1. Pb₂ZrTiO₆ (R3m), Ir at the Ti position: r²SCAN QTAIM charge of the Ir atom with the defect in the -5 charge state -0.02 e